| Formula | Symmetry | Case | Theory | Remark | Result |
|---|---|---|---|---|---|
| Au2Al | Cmc21 | - | r²SCAN | - | volume per atom 17.2 Å^3/atom |
| Ba2SbH | P4/nmm | - | PET-MAD-S 1.6 (machine-learned potential) | - | volume per atom 32.2 Å^3/atom |
| AgCu2AlO4 | I-42m | - | GGA-PBEsol | - | formation energy per atom -1.10 eV/atom |
| CsRb2BiF6 | R3 | -0.5% biaxial strain in the (0001) plane | HSE06 | - | calculated energy gap 6.21 eV |
| ZrAg5 | Cmmm | with the lattice vectors of ZrPd5 | PET-OMat-S (machine-learned potential) | without LO-TO splitting | highest Γ-point phonon frequency 223 cm⁻¹ |
| TaNbAl6 | P4/mmm | on the lattice of TaNbW6 | PET-OMat-S (machine-learned potential) | - | lowest q = 0 optical phonon frequency ν_opt (minus sign if imaginary) -137.5 cm⁻¹ |
| BaMgSe2 | P63/mmc | - | GGA-PBEsol | - | K0 49 GPa |
| Na2YScSe4 | P2/m | - | LDA | doubtful | electron band mass 0.55 m_0 |